compound & system & theory & remark & result \\
\hline
Al replacing Ga near the interface of an amorphous Al$_2$O$_3$ layer on amorphous InGaZnO$_4$ & a-InGaZnO$_4$ side, 0.3 Å from interface 2, site with 5 O nearest neighbors & r²SCAN & one site in one model; the glass itself may hold the carrier; involves a charge at which the stack's own anions bond to each other; not converged with the cell's size; the same calculation in HSE06 missed its lab check & +2/0 trap level above the valence band edge of amorphous InGaZnO$_4$ 0.47 eV \\
substitutional N on the O site near the a-SiO$_2$/a-InGaZnO$_4$ interface, model 2 & within non-crystalline InGaZnO$_4$, 3.5 Å from interface no. 1 & HSE & one site in one model; one charge is only metastable; the glass itself may hold the carrier; includes a wider rearrangement of the stack; an unsure charge correction; this method missed its lab check & +5/+4 trap level above the valence band edge of amorphous InGaZnO$_4$ 2.79 eV; +4/+3 trap level above the valence band edge of amorphous InGaZnO$_4$ 3.09 eV \\
a Ga vacancy with added H near the interface of amorphous HfO2 on amorphous InGaZnO4 & 1.0 Å into the amorphous InGaZnO4 from interface 1 & HSE & one site in one model; includes a wider rearrangement of the stack; an unsure charge correction; a broken-symmetry spin state; its depth differs with its charge; this method missed its lab check & +4/+1 trap level above the valence band edge of amorphous InGaZnO$_4$ 1.31 eV \\